Calculated properties

Cs2Na2STe [P4mm]
functional: DFT (PBEsol)
static permittivity: 10

NaO2Cl [C2/c], ε = +1% along [001], all other strain components zero
functional: DFT (PBEsol)
static permittivity: 5

ordered Zn0.75Cd0.25S [P-43m]
functional: r2SCAN+D3(BJ)-ATM
static permittivity: 9

CaAuF5 [P-1], (001)-plane biaxial strain: -0.5%
functional: r2SCAN meta-GGA
static permittivity: 7